| crystal | space group | system | method | result |
|---|---|---|---|---|
| UCrO4 | P21/c | (001) surface, 5.3 Å film | DFT-HSE06 | IP 5.64 eV |
| orthorhombic MoReS2Te2 | No. 44 | - | PET-OMat-S (machine-learned potential) | average volume per atom 22.2 Å³ per atom |
| Heusler HfCo2Ga | - | neutral hafnium antisite on the gallium site, supercell of 32 atoms | DFT (LDA) | electronic density of states near the Fermi level (within about 0.4 eV) 0.713 states/eV per atom; degree of spin polarisation around EF 7.79 %; total spin magnetic moment of the cell 5.258 μB; highest spin moment of any atom 0.362 μB |
| ScTaAl4 | F-43m | La substituting for Sc, 1 in 4 | DFT-r2SCAN | lattice constant a 7.439 Å; average distance from the dopant site to its 16 nearest neighbors 3.186 Å; volume change per atom 3.656 % |
| LiH2N | - | sheet | TM | IP 4.38 eV |
| Zr3NbN3 | Cmcm | (001) surface, 9.2 Å film | DFT-r2SCAN | electronic density of states near the Fermi level (within about 0.2 eV) 0.514 states/eV per atom |
| tetragonal MgYAg2 | No. 123 | - | DFT (LDA) | electronic density of states near the Fermi level (within about 0.4 eV) 0.635 states/eV per atom |
| orthorhombic Au5Ag6Ga | No. 71 | - | MACE-MPA-0 (machine-learned potential) | formation energy per atom -0.07 eV/atom |